DFT results

breakdown of CF₃C(O)CC(CF₃)O already adsorbed on iridium (100) into CC(CF₃)O* and CF₃CO* | harmonic transition-state theory on rev-vdW-DF2 (remark: this method missed its lab check on barriers) | log10 of the forward rate coefficient in s⁻¹ at 200 °C: 3.0 | log10 of the forward rate coefficient in s⁻¹ at 300 °C: 4.7 | log10 of the forward rate coefficient in s⁻¹ at 400 °C: 6.0 | log10 of the reverse rate constant in s⁻¹ at 300 °C, per site at unit coverages: 2.1
the reaction SiH3N(CH3)2* → SiH2N(CH3)2* + H* on Si-terminated CoSi2(111) precovered with 4.0 (Cp) per nm², 1.49 nm² cell | harmonic transition-state theory on RPBE//rev-vdW-DF2 (remark: an adsorbed state may be short-lived; the layer has a lower arrangement that the search missed; the saddle has no imaginary mode on a rigid slab; the layer rearranges into a higher form than its reference, and a lower one may exist; may be too fast, as any rise to the separated fragments isn't counted; the reactant is unbound in this method, so this means little) | log10 of the forward rate coefficient in s⁻¹ at 200 °C: -9.8 | log10 of the forward rate coefficient in s⁻¹ at 300 °C: -6.2 | log10 of the forward rate coefficient in s⁻¹ at 400 °C: -3.8
Rh(c-CH₂CH₂CHCHCH₂CHCHCH)* → Rh* + c-CH₂CH₂CHCHCH₂CHCHCH* on Rh(100) | harmonic transition-state theory on optB88-vdW//rev-vdW-DF2 (remark: the same calculation in rev-vdW-DF2 missed its lab check on barriers; DFT didn't follow the whole path) | log10 of the forward rate coefficient in s⁻¹ at 200 °C: 2.8 | log10 of the forward rate coefficient in s⁻¹ at 300 °C: 4.4 | log10 of the forward rate coefficient in s⁻¹ at 400 °C: 5.6 | log10 of the reverse rate constant in s⁻¹ at 300 °C, per site at unit coverages: 2.0
the reaction CHOH* → CH* + OH* on Al-terminated NiAl(100) | harmonic transition-state theory on r²SCAN+rVV10//rev-vdW-DF2 (remark: the same calculation in rev-vdW-DF2 missed its lab check on barriers) | log10 of the forward rate coefficient in s⁻¹ at 200 °C: 13.0 | log10 of the forward rate coefficient in s⁻¹ at 300 °C: 13.1 | log10 of the forward rate coefficient in s⁻¹ at 400 °C: 13.1 | log10 of the reverse rate constant in s⁻¹ at 300 °C, per site at unit coverages: -7.1
Mo(N(CH₃)₂)4* → Mo(N(CH₃)₂)3* + N(CH₃)₂* on O-precovered Mo(321) (10.8 O nm⁻²), surface cell area 1.67 nm² | harmonic transition-state theory on r²SCAN+rVV10//rev-vdW-DF2 (remark: the same calculation in rev-vdW-DF2 missed its lab check on clean surfaces' barriers; the layer rearranges into a higher form than its reference, and a lower one may exist; the barrier may be far too high, as the path may not begin at the reactant's lowest pose; may be too fast, as any rise to the separated fragments isn't counted) | log10 of the forward rate coefficient in s⁻¹ at 200 °C: 6.4 | log10 of the forward rate coefficient in s⁻¹ at 300 °C: 7.5 | log10 of the forward rate coefficient in s⁻¹ at 400 °C: 8.3
reaction AlH3(N(CH3)3)* → AlH2(N(CH3)3)* + H* on Al/Rh-terminated RhAl(110) precovered with 11.9 F per nm², surface cell area 1.01 nm² | harmonic transition-state theory on rev-vdW-DF2 (remark: this method missed its lab check on clean surfaces' barriers; the surface itself rearranges; the layer rearranges into a lower form than its reference; an adsorbed state may be short-lived; it may split as it lands; the layer has a lower arrangement that the search missed; the saddle has no imaginary mode on a rigid slab; counts from the reactant's rearranged layer; may include a further rebuilding of the surface; the saddle is mainly another motion than the bond's breaking; may be too fast, as any rise to the separated fragments isn't counted) | log10 of the forward rate coefficient in s⁻¹ at 200 °C: 10.2 | log10 of the forward rate coefficient in s⁻¹ at 300 °C: 10.6 | log10 of the forward rate coefficient in s⁻¹ at 400 °C: 10.8
reaction ZrCp2Cl* → ZrCp2* + Cl* on Al-terminated D023-ZrAl3(110) | harmonic transition-state theory on RPBE//rev-vdW-DF2 (remark: the barrier may be far too high, as the path may not begin at the reactant's lowest pose) | log10 of the forward rate coefficient in s⁻¹ at 200 °C: 1.1 | log10 of the forward rate coefficient in s⁻¹ at 300 °C: 3.0 | log10 of the forward rate coefficient in s⁻¹ at 400 °C: 4.4 | log10 of the reverse rate constant in s⁻¹ at 300 °C, per site at unit coverages: 5.4
the reaction CHCC* → CCC* + H* on Si-terminated Mo5Si3(110) | harmonic transition-state theory on optB88-vdW//rev-vdW-DF2 (remark: the same calculation in rev-vdW-DF2 missed its lab check on barriers) | log10 of the forward rate coefficient in s⁻¹ at 200 °C: 2.3 | log10 of the forward rate coefficient in s⁻¹ at 300 °C: 4.2 | log10 of the forward rate coefficient in s⁻¹ at 400 °C: 5.5 | log10 of the reverse rate constant in s⁻¹ at 300 °C, per site at unit coverages: 2.9
reaction H2* → 2 H* on Ru/Si-terminated CsCl-type RuSi(110) precovered with 8.2 Cl per nm², surface cell area 0.97 nm² | harmonic transition-state theory on rev-vdW-DF2 (remark: this method missed its lab check on clean surfaces' barriers; the layer rearranges into a higher form than its reference, and a lower one may exist; the layer has a lower arrangement that the search missed; the surface itself rearranges; the search may have missed a lower arrangement of the layer) | log10 of the forward rate coefficient in s⁻¹ at 200 °C: 5.0 | log10 of the forward rate coefficient in s⁻¹ at 300 °C: 6.3 | log10 of the forward rate coefficient in s⁻¹ at 400 °C: 7.3
conversion of adsorbed N₂O to adsorbed N₂ plus adsorbed oxygen on Ru(0001) covered beforehand by 1.3 DMBD per nm², 1.59 nm² cell, dmbd: 2,3-dimethylbutadiene | harmonic transition-state theory on rev-vdW-DF2 (remark: this method missed its lab check on clean surfaces' barriers) | log10 of the forward rate coefficient in s⁻¹ at 200 °C: 11.7 | log10 of the forward rate coefficient in s⁻¹ at 300 °C: 12.0 | log10 of the forward rate coefficient in s⁻¹ at 400 °C: 12.2 | log10 of the reverse rate constant in s⁻¹ at 300 °C, per site at unit coverages: -13.5 | log10(reaction probability per collision from the gas) at 300 °C, site blocking by the layer ignored: 0.0
surface decomposition of AlH(CH₃)* to Al(CH₃)* + H* on the Al termination of Ni₂Al₃(101̄1) | harmonic transition-state theory on RPBE//rev-vdW-DF2 | log10 of the forward rate coefficient in s⁻¹ at 200 °C: 10.4 | log10 of the forward rate coefficient in s⁻¹ at 300 °C: 10.9 | log10 of the forward rate coefficient in s⁻¹ at 400 °C: 11.2 | log10 of the reverse rate constant in s⁻¹ at 300 °C, per site at unit coverages: 9.7
the reaction CH3C* → CH2C* + H* on Al/Cu-terminated η2-CuAl(001) (axes b < c < a) | harmonic transition-state theory on RPBE//rev-vdW-DF2 | log10 of the forward rate coefficient in s⁻¹ at 200 °C: -1.1 | log10 of the forward rate coefficient in s⁻¹ at 300 °C: 1.2 | log10 of the forward rate coefficient in s⁻¹ at 400 °C: 2.9 | log10 of the reverse rate constant in s⁻¹ at 300 °C, per site at unit coverages: 4.2
H loss from SiHF₃* to give SiF₃* and H* on the Si-terminated (210) facet of HfSi (axis convention b < c < a) | harmonic transition-state theory on optB88-vdW//rev-vdW-DF2 (remark: the same calculation in rev-vdW-DF2 missed its lab check on barriers) | log10 of the forward rate coefficient in s⁻¹ at 200 °C: 12.4 | log10 of the forward rate coefficient in s⁻¹ at 300 °C: 12.6 | log10 of the forward rate coefficient in s⁻¹ at 400 °C: 12.7 | log10 of the reverse rate constant in s⁻¹ at 300 °C, per site at unit coverages: 11.3 | reactive sticking coefficient at 300 °C (log10): 0.0
SiBr₂Cl* → SiBr₂* + Cl* on the Mo/Si-terminated (110) surface of tetragonal MoSi₂ | harmonic transition-state theory on optB88-vdW//rev-vdW-DF2 (remark: the same calculation in rev-vdW-DF2 missed its lab check on barriers; the saddle has no imaginary mode on a rigid slab) | log10 of the forward rate coefficient in s⁻¹ at 200 °C: 9.6 | log10 of the forward rate coefficient in s⁻¹ at 300 °C: 10.1 | log10 of the forward rate coefficient in s⁻¹ at 400 °C: 10.5 | log10 of the reverse rate constant in s⁻¹ at 300 °C, per site at unit coverages: 7.1
elementary step *SiHCl → *SiCl + *H on the Si/Ti-terminated (131) facet of TiSi₂ (C54 structure, a < b < c) | harmonic transition-state theory on r²SCAN+rVV10//rev-vdW-DF2 (remark: the same calculation in rev-vdW-DF2 missed its lab check on barriers; further bonds break past the saddle) | log10 of the forward rate coefficient in s⁻¹ at 200 °C: 8.3 | log10 of the forward rate coefficient in s⁻¹ at 300 °C: 9.2 | log10 of the forward rate coefficient in s⁻¹ at 400 °C: 9.8 | log10 of the reverse rate constant in s⁻¹ at 300 °C, per site at unit coverages: 12.0
Hf(NH₃)Br₂* → Hf(HBr)(NH₂)Br* on Hf/N-terminated HfN(100) | harmonic transition-state theory on rev-vdW-DF2 (remark: this method missed its lab check on barriers; only an estimate, as no saddle converged) | log10 of the forward rate coefficient in s⁻¹ at 200 °C: -2.6 | log10 of the forward rate coefficient in s⁻¹ at 300 °C: 0.1 | log10 of the forward rate coefficient in s⁻¹ at 400 °C: 2.0 | log10(k_rev/s⁻¹) at 300 °C: 11.5